At the GGA-PBE level, cubic HfMo4Zr in F-43m shows a density of states within about 0.4 eV of the Fermi level of 0.613 states/eV per atom.
According to RPBE, Co3NiSi8 in Cmmm has a density of states within about 0.4 eV of the Fermi level of 0.251 states/eV per atom.
According to r²SCAN, B2 TiOs in Pm-3m has a density of states within about 0.4 eV of the Fermi level of 0.184 states/eV per atom.
According to GGA-PBE, neutral boron in an interstitial position (B_i) in orthorhombic Al2Mg in Cmmm (36-atom simulation cell) has a density of states within about 0.4 eV of the Fermi level of 0.393 states/eV per atom.
At the PBE+D3 level, rock-salt CSi in Fm-3m (remark: doubtful) shows a density of states within about 0.4 eV of the Fermi level of 0.127 states/eV per atom.
At the rSCAN level, Hf3TiN4 in R-3m shows a density of states within about 0.4 eV of the Fermi level of 0.322 states/eV per atom.
According to SCAN, orthorhombic MoSi8Ta2Ti4W in Amm2 has a density of states within about 0.4 eV of the Fermi level of 0.444 states/eV per atom.
At the GGA-PBE level, the (11-20) surface of nickeline (AsNi) in P63/mmc (slab thickness = 3.6 Å) shows a density of states within about 0.4 eV of the Fermi level of 0.546 states/eV per atom.
At the r²SCAN level, Ga substituting for Si (site 1 of 2) in Pt8GeSi3 in C2/m (16.7% Ga) shows a density of states within about 0.4 eV of the Fermi level of 0.275 states/eV per atom.
According to r²SCAN, a neutral native vanadium interstitial in tetragonal GeHf2SiV2 in P4mm (24-atom simulation cell) has a density of states within about 0.4 eV of the Fermi level of 0.483 states/eV per atom.
At the GGA-PBEsol level, tetragonal AsCoLi in P4/nmm shows a density of states within about 0.4 eV of the Fermi level of 0.667 states/eV per atom.
According to LDA (VWN), a neutral ruthenium antisite on the nickel site (RuNi) in cubic Al2NiRu in Fm-3m (32-atom simulation cell) has a density of states within about 0.4 eV of the Fermi level of 0.276 states/eV per atom.
According to r²SCAN, a neutral vacancy on the silicon sublattice (VSi) (site 3 of 5) in orthorhombic GeSi7W4 in Amm2 (24-atom simulation cell) has a density of states within about 0.4 eV of the Fermi level of 0.315 states/eV per atom.
According to DFT-LDA, BP in Fm-3m has a density of states within about 0.4 eV of the Fermi level of 0.356 states/eV per atom.
At the GGA-PBEsol level, a neutral copper antisite on the selenium site (CuSe) (next to 1 Cu and 3 In) in cubic CuIn5Se8 in F-43m (28-atom simulation cell) shows a density of states within about 0.4 eV of the Fermi level of 0.191 states/eV per atom.
According to GGA-PBEsol, a nickel-for-silicon substitution (NiSi) in trigonal Co3GeSi2Ti3 in P31m (1 in every 6 substituted) (remark: doubtful: the average over energy may be far from the value at the Fermi level itself, and can even change the other way) has a density of states within about 0.4 eV of the Fermi level of 0.767 states/eV per atom.